DFT results

Compound, Symmetry, Case, Functional, Remark, Result
rhombohedral antimony, "R3̄m, No. 166", "+3% shear, axes [112̄0] and [0001]", r²SCAN+D3(BJ), -, E_strained − E_unstrained 2.966 meV/atom; stress in shear 1.090 GPa
cubic double perovskite strontium aluminum tantalate, -, (110) in-plane biaxial strain of +0.5%, PET-OMAD-S (machine-learned potential), -, E_strained − E_unstrained 0.653 meV/atom; average in-plane stress (σxx + σyy)/2 (tensile > 0) 1.769 GPa
FePtNiCu, I-4m2, -, vdW-DF2, -, calculated band gap 0.0 eV
TaFe4Cd, F-43m, -, DFT-PBEsol, -, net magnetization 1.0 Bohr magnetons per atom
SnY₂C, "P6₃/mmc, No. 194", -, PET-OMat-S (machine-learned potential), -, heat of formation -0.6 eV atom⁻¹
Ti₂MgHfAs₂, "I4mm, No. 107", -, SevenNet-0 (machine-learned potential), without LO-TO splitting, top zone-centre optical mode 268 cm^-1
In₂PdBr₄Cl₂, "I4/mmm, No. 139", -, PET-OMAD-S (machine-learned potential), -, minimum optical phonon frequency ω_min at the Γ point (imaginary modes negative) -38.24 cm^-1
TaRb₂FrTe₄, "I4̄2m, No. 121", -, LAK, -, electron band mass 0.77 m_0
Ni₄Y₃Si₄, "Immm, No. 71", -, DFT-PBEsol, -, V/N 16 Å³/atom
antiperovskite SnBa₃O, -, (001) in-plane biaxial strain of +3%, DFT (r2SCAN), -, density 5.328 g/cm^3; average nearest-neighbour interatomic distance 2.979 Å; minimum first-shell coordination distance d_min of O 2.687 Å; maximum first-shell O–neighbour separation r_max 2.815 Å; ε⊥ (normal to the (001) plane) -1.693 %
Mn₂B₃, "P6₃/mmc, No. 194", -, PET-OMat-S (machine-learned potential), -, heat of formation -0.3 eV atom⁻¹
Au₂TlKI₄, "I222, No. 23", (010) in-plane biaxial strain of -1.2%, MVS, -, calculated band gap 3.2 eV
CaC2, P-1, started as P-1 (form 1), DFT (r2SCAN), doubtful: it includes the strain energy of another functional's geometry, ΔE (vs. I4/mmm phase) 0.23 meV/atom
ordered Sc₄As₀.₅P₀.₅Bi₃, "Immm, No. 71", (100) in-plane biaxial strain of +1%, DFT-PBEsol, -, density of states N(E) averaged over approximately EF ± 0.4 eV 0.303 states/eV per atom; E_strained − E_unstrained 1.846 meV/atom; average in-plane stress (σxx + σyy)/2 (tensile > 0) 1.161 GPa
Mg₂BaSi₂O₇, "C2/c, No. 15", "under biaxial strain of +4.5% in the (001) plane, other dimensions fixed", DFT-PBEsol, -, minimum optical phonon frequency ω_min at the Γ point (imaginary modes negative) 23.58 cm^-1
ScPt2Co, P4/mmm, -, SevenNet-l3i5 (machine-learned potential), -, bulk elastic modulus 191 GPa
YPd2Zn, R-3m, -, rMS-RPBEl, -, heat of formation -0.7 eV atom⁻¹
Hf4ZrSe10, -, "sheet, +0.75% biaxial strain in its plane", hybrid DFT (HSE06), -, valence band maximum below the vacuum level 6.3 eV
Ga₂B₄N₃P₃, "P3m1, No. 156", -, DFT-PBEsol, -, V/N 11 Å³/atom
Pt7AlGe2, I4/mmm, -, r²SCAN+rVV10, doubtful: it includes the strain energy of another functional's geometry, heat of formation -0.5 eV atom⁻¹
Al₄CdSb₄Se, "R3m, No. 160", +2.4% strain applied along the [112̄0] axis, DFT (LDA), -, electron band mass 0.09 m_0
FeLuSr₂O₆, "Fm3̄m, No. 225", (001) in-plane biaxial strain of +1%, hybrid DFT (HSE06), not the ground state, net magnetization 0.3 Bohr magnetons per atom
W8Pt, I4/mmm, at 12 GPa, optB88-vdW, -, density of states N(E) averaged over approximately EF ± 0.2 eV 0.800 states/eV per atom
Fe₂CaB₂, "I4/mmm, No. 139", -, DFT (LDA), -, V/N 12 Å³/atom